Calculated properties

1. CHCHCHCHCC/Mo(111) adsorption system: rev-vdW-DF2 q_Bader(ads) -2.27 e, ΔΦ (after minus before adsorption) at one adsorbate per 1.2 nm² -0.15 eV, upper end of the adsorbate's harmonic vibrational spectrum 3040 cm-1
2. CH3CNH adsorbed on Rh(111): rev-vdW-DF2 q_Bader(ads) -0.25 e, ΔΦ (after minus before adsorption) at one adsorbate per 1.01 nm² -0.86 eV, upper end of the adsorbate's harmonic vibrational spectrum 3326 cm-1
3. Ru(chd)(CO)3 adsorbed on Ru(0001) precovered with 7.5 CO per nm², 1.59 nm² cell, chd: 1,3-cyclohexadiene: rev-vdW-DF2 q_Bader(ads) -1.00 e, adsorption-induced work function change -0.82 eV, upper end of the adsorbate's harmonic vibrational spectrum 3102 cm-1
4. flake-C13 adsorbed on Ir(211), flake-C13: three fused rings of six bare carbon atoms, around one that they share: rev-vdW-DF2 q_Bader(ads) -1.43 e, ΔΦ (after minus before adsorption) at one adsorbate per 1.82 nm² -0.05 eV, upper end of the adsorbate's harmonic vibrational spectrum 1459 cm-1